With HSE06, we obtain for B8 barium oxide a formation energy per atom of -2.53 eV/atom. As measured, BaO (rock-salt, Fm-3m) has a formation enthalpy of -133.4 kcal/mol (298 K).

With r2SCAN, we obtain for URhGa5 (space group P4/mmm) a formation energy per atom of -0.55 eV/atom.

Calculations on NCl3 (space group Cmc21) with HSE06+D3 yield a formation energy per atom of 0.41 eV/atom.

Calculations on MnRhGe (space group Pnma) with r2SCAN yield a formation energy per atom of -0.51 eV/atom.

With r²SCAN+rVV10, we obtain for La2AcAu3Sb4 (space group I-42d) a formation energy per atom of -1.08 eV/atom.

With PBE, we obtain for Rb2Au3Tl (space group Pmma) a formation energy per atom of -0.28 eV/atom.

Calculations on Sb2Te3 (space group Pmmn) with r²SCAN+D4 yield a formation energy per atom of 0.04 eV/atom. In the lab, Sb2Te3 (rhombohedral, R-3m) shows a formation enthalpy of -56.5 kJ/mol (298 K).

Calculations on Rb3Cr4O12 (space group R3) with r²SCAN+rVV10 yield a formation energy per atom of -2.06 eV/atom.

Calculations on β-antimony tetroxide (spin-restricted) with r2SCAN yield a formation energy per atom of -1.50 eV/atom. When Sb2O4 (orthorhombic, Pna21) is measured, the formation enthalpy is -908 kJ/mol.

Calculations on Ca2Pt3O8 (space group R-3m) with PBE yield a formation energy per atom of -1.38 eV/atom.

With HSE06, we obtain for BaAg2S2 (space group I4/mmm) a formation energy per atom of -0.99 eV/atom.

Calculations on CaIF (space group P4/nmm) with rev-vdW-DF2 yield a formation energy per atom of -2.89 eV/atom.

With r2SCAN, we obtain for Rb3Mn4F12 (space group Im-3m) a formation energy per atom of -2.98 eV/atom.

Calculations on CsKTe (space group F-43m) with r2SCAN yield a formation energy per atom of -1.20 eV/atom.

With r2SCAN, we obtain for LaMgPt (space group P-62m) a formation energy per atom of -0.96 eV/atom.

Calculations on CoZn6P4 (space group P-43m) with r2SCAN yield a formation energy per atom of -0.06 eV/atom.